Calculated properties

Task: estimate the MACE-MPA-0 (machine-learned potential) result for Al$_4$In$_2$P$_3$As$_3$ (space group P3m1, trigonal).
Answer: G$_{VRH}$ 31.10 GPa, Young's modulus E in the Hill approximation 81.97 GPa, C11 130.2 GPa, C12 56.11 GPa, C13 42.31 GPa and C33 133.7 GPa

Task: estimate the PBEsol result for Na3LuBrCl5 (space group P1).
Answer: speed of sound (shear waves, polycrystal) 1.742 km/s and elastic-constant Debye temperature T$_D$ 194.5 K

Q: What does PBEsol give for AlAgSiTe$_4$ (space group I$\bar{4}$, tetragonal)?
A: The lowest zone-center optical phonon frequency (negative if imaginary) is 46.63 cm⁻¹, the average ε$_∞$ is 10.74, the isotropic average of the lattice thermal conductivity tensor at 300 K is 2.335 W/m·K, the κ$_{lat}$ ⊥ c at 300 K is 2.323 W/m·K, the c-axis κ$_{lat}$ at 300 K is 2.357 W/m·K and the isotropic average of the lattice thermal conductivity tensor at 300 K in the absence of isotopic disorder is 2.378 W/m·K.

Task: estimate the PBEsol result for TiLi$_3$NaS$_4$ (space group P$\bar{4}$3m, cubic).
Answer: atomic volume 22.5 A^3/atom